BaNi₂Si (010) (Pmmn, no. 59), Ni termination above BaSi by r²SCAN => work function 3.2 eV
SrAu₂Sn₂ (001) (P4/nmm, no. 129), Sr termination above Sn by r²SCAN => work function 2.5 eV
Sr₂MgPt₄Sn₃ (101) (P4̄m2, no. 115), half a plane of Sr termination above MgPt by r²SCAN => work function 2.9 eV
Nd₄MgIr (100) (F4̄3m, no. 216), 2 Mg termination above Nd by r²SCAN => work function 3.2 eV
Ta₄FeP (100) (P4/mcc, no. 124), P termination above Ta by r²SCAN => work function 4.4 eV
Y₂MgFeC (001) (P4/mmm, no. 123), MgFe termination above Y₂C by r²SCAN => work function 3.6 eV
Co₂HfAl (111) (Fm3̄m, no. 225), Hf termination above Co by r²SCAN => work function 2.9 eV
UPb (101) (I4₁/amd, no. 141), U termination above Pb by r²SCAN => work function 3.1 eV
ScZr₂Cu₃Al₃ (010) (Amm2, no. 38), half a plane of ScCuAl termination above Al by r²SCAN => work function 3.9 eV
nickel digermanide (NiGe₂) (Cmce, no. 64), (001) slab, 2 Ge termination above Ge by r²SCAN => work function 4.6 eV
LaFe4P12 (Im-3), (100) surface, ending in LaP4 over 4 P by r²SCAN => work function 4.2 eV
CaN2 (I4/mmm), (101) surface, ending in half a plane of N over half a plane of N and Ca by r²SCAN => work function 3.4 eV
C40 niobium disilicide (101̄1), 2 Si termination above Si by r²SCAN => work function 5.0 eV [experiment: NbSi2 (P6222): work function = 4.18 eV (298 K)]
Ca₂Pd₂Si (111) (Fdd2, no. 43), CaPd termination above Ca by r²SCAN => work function 3.0 eV
MnFe4SiB2 (I4/mcm), (101) surface, ending in Fe over Si by r²SCAN => work function 4.2 eV
Ba₂LaCu₂CoO₇ (001) (Pmmm, no. 47), Cu termination above 2 O by r²SCAN => work function 5.9 eV